First-principles data

Pd3Ni2 in C2/c / HISS (remark: doubtful: the cells may be in different spin or electronic states, so their differences needn't come from the stated change) / average DOS within approximately ±0.4 eV of the Fermi level 0.438 states/eV per atom / spin polarization near E_F -51.93 % / max. atomic spin moment m_s 1.018 μB
monoclinic Te3Zr in P21/m, Se incorporated on the Te sublattice (SeTe) (site 3 of 3), on 1 of 24 sublattice sites / r²SCAN+D3(BJ) / average DOS within approximately ±0.4 eV of the Fermi level 0.265 states/eV per atom